DFT results

RuIr2Co(110) surface [P4/mmm], t_film = 7.5 Å / r²SCAN (remark: doubtful) / E_surf 3.01 J/m2
Ge3Si [P3], neutral Si vacancy (site 2 of 3), 72-atom cell, Ge-rich / PBEsol (remark: doubtful) / defect formation energy 2.01 eV